When an F atom (in C5HF6O2; bonded to C, and to Hf of the surface) of reacted hexafluoroacetylacetone (enol) (split into C5HF6O2 (on Hf) and H (on O)) on (001) facet of monoclinic-phase HfO₂, fluorinated to 7.6 bridging F per nm² (coverage 0.95 per nm²) is calculated with PBEsol ΔSCF on r2SCAN+rVV10 geometries (remark: not checked against measurements; one of several forms of this termination; the surface is metastable, as it has a lower form; other products may be lower), the core-level F 1s binding-energy shift (relative to F bonded to C in gaseous Hhfac, a mean over 3 such atoms) is -0.60 eV.